Computed values

Cs$_2$SrF$_4$ [#139] | r2SCAN | volume: 23.9 Å³ per atom
HgSiTe$_2$ [#140] | r2SCAN+rVV10 | volume: 31.4 Å³ per atom
Cu$_2$CdSn$_3$S$_8$ [#166], nonmagnetic calculation | r2SCAN | volume: 21.9 Å³ per atom
TiNbSi$_4$ [#22] | r2SCAN+rVV10 | volume: 14.2 Å³ per atom